{"compound": "silver at the asymmetric Σ9 (111)/(-1-15)[1-10] tilt boundary in face-centered cubic copper", "system": "A = 1.00 nm² per solute", "method": "DFT (PBEsol)", "remark": "only its sign in r2SCAN was checked against measurements", "ΔW_sep per solute atom (Rice-Wang), as-cleaved solute site, negative for embrittlement [eV]": -0.12}
{"compound": "NiAl (CsCl prototype), Σ3 (112)[1-10] symmetric tilt grain boundary, Ag on Ni site", "system": "A = 0.80 nm² per solute", "method": "DFT (PBEsol)", "remark": "not checked against measurements", "solute-induced change in the work of separation per solute atom in the Rice-Wang model, lowest-energy site on either fracture surface (negative = embrittling) [eV]": -1.04}
{"compound": "Cl at the (10-13)[1-210] symmetric tilt grain boundary in hcp Ru", "system": "one solute atom per 0.67 nm²", "method": "RPBE", "remark": "only its sign in r2SCAN was checked against measurements", "solute-induced change in the work of separation per solute atom in the Rice-Wang model, lowest-energy site on either fracture surface (negative = embrittling) [eV]": -5.06}
{"compound": "O at the Σ5 (210)/[001] symmetric tilt GB in body-centred cubic Mo", "system": "A = 0.89 nm² per solute", "method": "r2SCAN meta-GGA", "remark": "only its sign was checked against measurements", "solute-induced change in the work of separation per solute atom in the Rice-Wang model, lowest-energy site on either fracture surface (negative = embrittling) [eV]": -2.23, "change in ideal work of separation per area, solute in its most stable free-surface site on either side [J/m^2]": -0.40}
{"compound": "IrAl (CsCl prototype), Σ3 (112)[1-10] symmetric tilt grain boundary, Mn on Ir site", "system": "A = 0.88 nm² per solute", "method": "r2SCAN meta-GGA", "remark": "not checked against measurements", "solute-induced change in the work of separation per solute atom in the Rice-Wang model, lowest-energy site on either fracture surface (negative = embrittling) [eV]": -1.34, "change in ideal work of separation per area, solute in its most stable free-surface site on either side [J/m^2]": -0.24, "FS segregation energy of the solute from a substitutional site in bulk IrAl, minimum-energy site on either fracture surface (negative = bound) [eV]": -1.25}
{"compound": "B at the coincidence interface of Mo(001) with TiN(001)", "system": "one solute atom per 0.79 nm², matched at 8:9 surface cells, rotated by 45°, TiN strained by -0.7% and -0.7%", "method": "r2SCAN meta-GGA", "remark": "this method missed its lab check; an idealized interface, with no sites tried inside the TiN", "Rice-Wang change in work of separation per solute atom, solute on the TiN fracture surface (negative if embrittling) [eV]": 2.81, "areal change in work of separation caused by the solute (negative if embrittling), solute on the TiN fracture surface [J/m^2]": 0.57}
{"compound": "S-doped Rh Σ5 (310)[001] symmetric tilt grain boundary (fcc)", "system": "A = 0.91 nm² per solute", "method": "RPBE", "remark": "only its sign in r2SCAN was checked against measurements", "ΔW_sep per solute atom (Rice-Wang), as-cleaved solute site, negative for embrittlement [eV]": -1.90}
{"compound": "W-for-Al substitution at the (101)[010] symmetric tilt grain boundary in the θ phase CuAl2", "system": "A = 0.92 nm² per solute", "method": "r2SCAN meta-GGA", "remark": "not checked against measurements; a lower structure of the clean boundary exists", "solute-induced change in the work of separation per solute atom in the Rice-Wang model, lowest-energy site on either fracture surface (negative = embrittling) [eV]": 0.33, "change in ideal work of separation per area, solute in its most stable free-surface site on either side [J/m^2]": 0.06, "FS segregation energy of the solute from a substitutional site in bulk CuAl2, minimum-energy site on either fracture surface (negative = bound) [eV]": 0.14}
{"compound": "interstitial O at the coincidence interface of B20 CoSi(001) with N-terminated TiN(111)", "system": "one solute atom per 1.15 nm², matched at 6:15 surface cells, rotated by 0°, TiN strained by 1.5% and -2.4%", "method": "RPBE", "remark": "the same calculation in r2SCAN missed its lab check; an idealized interface, with no sites tried inside the TiN; the host has moments that may be an artifact; the interface was relaxed in a higher electronic state", "Rice-Wang change in work of separation per solute atom, solute on the TiN fracture surface (negative if embrittling) [eV]": 0.67}
{"compound": "S at a Si site of the [001] Σ5 (210) symmetric tilt grain boundary in C1 (CaF2-type) NiSi2", "system": "A = 1.30 nm² per solute", "method": "DFT (PBEsol)", "remark": "not checked against measurements; the cut leaves faces that lie above the crystal's plain ones", "solute-induced change in the work of separation per solute atom in the Rice-Wang model, lowest-energy site on either fracture surface (negative = embrittling) [eV]": -1.64}
{"compound": "Mo substituting for Rh at the Σ5 (310)[001] symmetric tilt grain boundary in RhAl with the CsCl structure", "system": "A = 0.84 nm² per solute", "method": "r2SCAN meta-GGA", "remark": "not checked against measurements", "ΔW_sep per solute atom (Rice-Wang), as-cleaved solute site, negative for embrittlement [eV]": 1.35, "change in work of separation per area, solute retained at the site exposed by cleavage [J/m^2]": 0.26, "free surface segregation energy E_seg (bulk RhAl substitutional reference, solute not moved from its as-cleaved site, exothermic negative) [eV]": 0.79}
{"compound": "hydrogen impurity at the CSL Σ9 (114)[1-10] symmetric tilt boundary in fcc iridium", "system": "A = 1.25 nm² per solute", "method": "RPBE", "remark": "only its sign in r2SCAN was checked against measurements; the parted cell's thin grains changed as it relaxed", "solute-induced change in the work of separation per solute atom in the Rice-Wang model, lowest-energy site on either fracture surface (negative = embrittling) [eV]": -0.91}